Calculated properties

Within r²SCAN, tetragonal Rb3Ca2F7 in I4/mmm, No. 139 is found to have a net moment of 0.0 μB per atom.